{"formula": "(100) In2Ir2Sr surface", "sg": "I4/mmm", "case": "6.7 Å film", "xc": "DFT-LDA", "remark": "doubtful: it includes the strain energy of another functional's geometry", "E_surf [J/m^2]": 1.4}
{"formula": "(11-20) AlIn2NAs2 surface", "sg": "P3m1", "case": "5.9 Å film", "xc": "SG4", "remark": "doubtful: it includes the strain energy of another functional's geometry", "E_surf [J/m^2]": 0.6}
{"formula": "(11-20) SrHOBr surface", "sg": "P63mc", "case": "8.3 Å film", "xc": "r2SCAN+D3(BJ)", "E_surf [J/m^2]": 0.5}
{"formula": "(001) Ra2GeO4 surface", "sg": "I4/mmm", "case": "13.3 Å film", "xc": "r2SCAN-L", "remark": "doubtful: it includes the strain energy of another functional's geometry", "E_surf [J/m^2]": 0.3}
{"formula": "(010) BiRuSb surface", "sg": "P21/c", "case": "6.8 Å film", "xc": "SCAN+rVV10", "remark": "doubtful: it includes the strain energy of another functional's geometry", "E_surf [J/m^2]": 1.2}
{"formula": "(010) CoAgF4 surface", "sg": "Cmmm", "case": "10.9 Å film", "xc": "PBEsol+U", "remark": "not the ground state; doubtful: it includes the strain energy of another functional's geometry", "E_surf [J/m^2]": 0.3}
{"formula": "(010) GaRhYCa surface", "sg": "Amm2", "case": "8.1 Å film", "xc": "DFT (r2SCAN)", "E_surf [J/m^2]": 1.0}
{"formula": "ZnMoN2", "sg": "P63/mmc", "case": "(11-20) surface, 7.2 Å film", "xc": "DFT (PBEsol)", "E_surf [J/m^2]": 2.7}
{"formula": "CaZn2Al2", "sg": "I4/mmm", "case": "(100) surface, 4.1 Å film", "xc": "PET-OMat-S (machine-learned potential)", "E_surf [J/m^2]": 0.9}
{"formula": "Fe3Sn", "sg": "P63/mmc", "case": "(10-10) surface, 9.3 Å film", "xc": "MACE-MPA-0 (machine-learned potential)", "E_surf [J/m^2]": 1.1}
{"formula": "(10-10) Nb3CN2 surface", "sg": "P-62m", "case": "13.3 Å film", "xc": "DFT (PBEsol)", "E_surf [J/m^2]": 3.0}
{"formula": "(001) Ag2Mg4Sr surface", "sg": "P42/mnm", "case": "11.4 Å film", "xc": "DFT (PBEsol)", "E_surf [J/m^2]": 0.8}
{"formula": "(110) AlAg4 surface", "sg": "I4/m", "case": "9.0 Å film", "xc": "DFT (r2SCAN)", "E_surf [J/m^2]": 1.2}
{"formula": "(010) PtY2Si surface", "sg": "Amm2", "case": "7.9 Å film", "xc": "r2SCAN+SOC", "E_surf [J/m^2]": 1.4}
{"formula": "(10-10) FeMn surface", "sg": "P-3m1", "case": "6.3 Å film", "xc": "DFT (PBEsol)", "remark": "doubtful", "E_surf [J/m^2]": 3.4}
{"formula": "(100) Rh3Zr3Hf2 surface", "sg": "Immm", "case": "8.5 Å film", "xc": "DFT (PBEsol)", "E_surf [J/m^2]": 2.2}
{"formula": "(110) Nb4N5 surface", "sg": "I4/m", "case": "9.7 Å film", "xc": "hybrid DFT (HSE06)", "remark": "doubtful: it includes the strain energy of another functional's geometry", "E_surf [J/m^2]": 2.4}
{"formula": "(100) W5Nb4 surface", "sg": "I4/mmm", "case": "14.4 Å film", "xc": "DFT (PBEsol)", "E_surf [J/m^2]": 3.9}
{"formula": "(100) NiRb2Cl5 surface", "sg": "I4mm", "case": "7.0 Å film", "xc": "DFT (PBEsol)", "E_surf [J/m^2]": 0.1}
{"formula": "(10-10) In3Rh2Sc3 surface", "sg": "P-62m", "case": "12.8 Å film", "xc": "HISS", "remark": "doubtful: it includes the strain energy of another functional's geometry", "E_surf [J/m^2]": 1.6}
{"formula": "Fe6CoPt2Ni", "sg": "P4mm", "case": "(110) surface, 5.8 Å film", "xc": "HSEsol", "remark": "doubtful: it includes the strain energy of another functional's geometry", "E_surf [J/m^2]": 2.4}
{"formula": "Al4AsSb3", "sg": "P3m1", "case": "(11-20) surface, 8.5 Å film", "xc": "DFT-LDA", "remark": "doubtful: it includes the strain energy of another functional's geometry", "E_surf [J/m^2]": 0.7}
{"formula": "(110) ZnIr2Hf surface", "sg": "Fm-3m", "case": "8.8 Å film", "xc": "optB86b-vdW", "remark": "doubtful: it includes the strain energy of another functional's geometry", "E_surf [J/m^2]": 2.3}
{"formula": "(001) ZnNaKO2 surface", "sg": "C2/c", "case": "4.4 Å film", "xc": "PET-OMat-S (machine-learned potential)", "E_surf [J/m^2]": 0.4}
{"formula": "(100) Ca3N2 surface", "sg": "C2/m", "case": "12.1 Å film", "xc": "DFT (r2SCAN)", "E_surf [J/m^2]": 0.9}
{"formula": "Zr4WZn3", "sg": "P4/mmm", "case": "(110) surface, 7.1 Å film", "xc": "r2SCAN+SOC", "remark": "doubtful: it includes the strain energy of another functional's geometry", "E_surf [J/m^2]": 1.9}
{"formula": "InSbTe4", "sg": "C2/m", "case": "(010) surface, 8.6 Å film", "xc": "hybrid DFT (HSE06)", "remark": "doubtful: it includes the strain energy of another functional's geometry", "E_surf [J/m^2]": 0.2}
{"formula": "HgAs2", "sg": "P-3m1", "case": "(10-11) surface, 13.9 Å film", "xc": "DFT (PBEsol)", "E_surf [J/m^2]": 0.5}
{"formula": "Ga2AlB2As5", "sg": "R3m", "case": "(11-20) surface, 7.5 Å film", "xc": "r2SCAN+SOC", "remark": "doubtful: it includes the strain energy of another functional's geometry", "E_surf [J/m^2]": 0.6}
{"formula": "(10-10) Ag3Ca3As2Sb surface", "sg": "P-62m", "case": "6.2 Å film", "xc": "DFT (r2SCAN)", "E_surf [J/m^2]": 1.0}
{"formula": "(001) Sn4Au5 surface", "sg": "I4/m", "case": "4.1 Å film", "xc": "DFT (PBEsol)", "E_surf [J/m^2]": 0.7}
{"formula": "(11-20) Al4NiPtRu2 surface", "sg": "R-3m", "case": "10.5 Å film", "xc": "HSE03", "remark": "doubtful: it includes the strain energy of another functional's geometry", "E_surf [J/m^2]": 2.0}